First-principles data

Rh2O3(II)-type In$_{2}$O$_{3}$, uniaxial strain ε = -1.5% along [010] / r²SCAN / first-shell O bond distance (max.): 2.314 angstrom / average transverse strain: 0.493 %
As2 Fe1 O1 in Pmc2$_{1}$, uniaxial strain ε = -2.4% along [100] / r2SCAN+D3(BJ) / first-shell O bond distance (max.): 1.915 angstrom / average transverse strain: 0.824 %
Ba2SrO3 in Cmcm, at 1.5 GPa / r²SCAN / first-shell O bond distance (max.): 2.788 angstrom / volumetric change: -1.838 %
Nb2MoO8 in P1 / r²SCAN / first-shell O bond distance (max.): 2.180 angstrom
pyrophyllite dehydroxylate (Al$_{2}$Si$_{4}$O$_{11}$) / r2SCAN+D3(BJ) / first-shell O bond distance (max.): 1.933 angstrom
ZnTiO3 in Cmc21 / r²SCAN / first-shell O bond distance (max.): 2.137 angstrom
O2 S1 in P2$_{1}$, pressure: 3 GPa / HSE06+D3 / first-shell O bond distance (max.): 1.425 angstrom / volumetric change: -21.52 %
ordered Al$_{0.5}$Ga$_{0.5}$SbO$_{4}$ in P2, +0.5% equibiaxial strain in (001) / r²SCAN / first-shell O bond distance (max.): 2.072 angstrom / ε$_{⊥}$ (normal to the (001) plane): -0.344 %
ordered TlOCl$_{0.5}$I$_{0.5}$ in Pmm2, +2.4% equibiaxial strain in (001) / r2SCAN+D3(BJ) / first-shell O bond distance (max.): 2.390 angstrom / ε$_{⊥}$ (normal to the (001) plane): -2.541 %
Nb2O5 in C2/m / r²SCAN / first-shell O bond distance (max.): 1.908 angstrom
foordite SnNb$_{2}$O$_{6}$, uniaxial strain ε = -1.2% along [100] / r²SCAN / first-shell O bond distance (max.): 2.211 angstrom / average transverse strain: 0.304 %
scandium oxide (ScO$_{2}$) in C2/m, uniaxial strain ε = -1.5% along [100] / HSE06 / first-shell O bond distance (max.): 2.133 angstrom / average transverse strain: 0.537 %
Ba2Bi2O2S3 in C2/m, -1.5% biaxial strain in the (100) plane / r²SCAN / first-shell O bond distance (max.): 2.064 angstrom / ε$_{⊥}$ (normal to the (100) plane): 1.077 %
LT-ZrMo$_{2}$O$_{8}$ / r²SCAN / first-shell O bond distance (max.): 2.051 angstrom
strontium oxide (SrO$_{2}$) in Cmcm, uniaxial strain ε = +1.5% along [001] / r²SCAN / first-shell O bond distance (max.): 1.495 angstrom / average transverse strain: -0.350 %
strontium gallium oxide (SrGa$_{4}$O$_{7}$) in C2/c, uniaxial strain ε = +0.8% along [001] / HSE06 / first-shell O bond distance (max.): 1.889 angstrom / average transverse strain: -0.218 %